Simulation summary

PET-MAD-S 1.6 (machine-learned potential) predicts that YSc (space group P-6m2) has a cell volume per atom of 29.3 Å3/atom.
GGA-PBE predicts that Pb2SnTiO6 (space group R3m) has a hole effective mass (harmonic mean over directions) of 0.778 m_0.